DFT results

formula, symmetry, system, functional, remark, result
In1 Li1 Nb1 Rh1, F-43m, -, HSE06 hybrid DFT, -, bulk modulus 155 GPa
Ti4GaC2Se, P-6m2, -, GGA-PBEsol, -, elastic constant C33 297.4 GPa; elastic constant C44 128.8 GPa; Poisson's ratio (Hill average) 0.190; longitudinal speed of sound in a polycrystal 7.537 km/s; transverse speed of sound in a polycrystal 4.662 km/s; elastic Debye temperature 647.4 K
As2 La4 Ta1 Te1, P2/m, -, PET-MAD-S 1.6 (machine-learned potential), -, formation energy -0.87 eV/atom
Al3 In2 P3 S3, Pmm2, -, N12, -, volume 22.6 Å³/atom
F1 O2 Rb1 Se1, P2_1/m, -, r2SCAN meta-GGA, -, volume 20.1 Å³/atom
Ag3 Cu3 Sn2, R3m, -, r2SCAN meta-GGA, -, lattice constant a 4.535 Å; lattice constant c 22.28 Å; density 9.435 g/cm³; mean distance to the nearest neighbour 2.724 Å
Y3Ru2In, P4/mmm, +2% uniaxial strain along [100], GGA-PBEsol, -, volume 21.3 Å³/atom
CoCu6, R-3m, -, GGA-PBEsol, -, density of states within about 0.2 eV of the Fermi level 0.487 states/eV per atom; spin polarisation near the Fermi level -34.50 %; largest spin moment on one atom 1.494 μB
Cd4S2SeTe, P3m1, -, MACE-MPA-0 (machine-learned potential), -, elastic constant C44 12.21 GPa; Poisson's ratio (Hill average) 0.351; longitudinal speed of sound in a polycrystal 3.439 km/s; transverse speed of sound in a polycrystal 1.646 km/s; elastic Debye temperature 177.7 K
ZrB12 (zirconium dodecaboride), Fm-3m, +1% biaxial strain in the (001) plane, OFR2, -, "density of states within about 0.4 eV of the Fermi level 0.103 states/eV per atom; energy relative to the unstrained cell 2.297 meV/atom; mean in-plane stress, positive in tension 4.952 GPa"
Mn4GeTe5, R-3m, -, GGA-PBEsol, not the ground state, magnetic moment 1.79 μB/atom
Bi3 Sb1 Te6, R-3m, at 6 GPa, rev-vdW-DF2, -, volume 30.4 Å³/atom